Calculated properties

At the DFT (r2SCAN) level, O bound to the Nb vacancy in NbC [Fm3̄m] (O coordination: 5 Nb, host C off-site) shows a d_min(O-Nb) of 2.22 Å, a distance from O to the nearest ideal C lattice site (vacant) of 0.17 Å and an O displacement from the center of the nearest Nb vacancy of 2.4 Å.